Crystal & Space group & Functional & Plasma energy (minimum over polarisation directions) [eV] & Middle principal plasma frequency normalised by the highest & Flat-surface absorptance averaged over the solar spectrum [%] & Light transmittance τ$_{v}$ of a layer of thickness 10 nm under daylight illumination [%] & Plasmonic FOM (−Re ε/Im ε) at 633 nm & Reflectance (633 nm) [%] \\
\hline
NbNF & P4/mmm & r2SCAN meta-GGA & 3.18 & 1 & 39 & 84 & 2.99 & 56 \\
Ca$_{2}$Nd$_{2}$TeSe$_{3}$ & I4/mmm & r2SCAN meta-GGA & 4.11 & 1 & 56 & 88 & 0.00 & 11 \\
Sc$_{3}$Se$_{4}$ & Cmmm & r²SCAN+rVV10 & 3.21 & 0.98 & 68 & 65 & 0.00 & 21 \\
Rb$_{11}$Ag$_{3}$O$_{5}$ & C2/m & r²SCAN+rVV10 & 0.30 & 0.98 & 63 & 87 & 0.00 & 7 \\